Calculations on substitutional Si on the In site neighboring substitutional Sn on the In site in InP with hybrid DFT (HSE06) (remark: shallow levels aren't counted) yield an only stable charge of 2 e.

With hybrid DFT (HSE06), we obtain for the Sn vacancy in romarchite (SnO) (remark: shallow levels aren't counted) an only stable charge of -2 e.

Calculations on substitutional In on the Ga site neighboring substitutional Sc on the Ga site in GaN with hybrid DFT (HSE06) (remark: shallow levels aren't counted) yield an only stable charge of 0 e.

With hybrid DFT (HSE06), we obtain for As on Te's site next to Ga on Cd's site in zinc-blende CdTe [F-43m] (remark: shallow levels aren't counted) an only stable charge of 0 e.